Within HSE06, cubic indium niobium telluride (In3NbTe4) (space group I-43m, #217) is found to have a calculated least direct gap of 1.26 eV.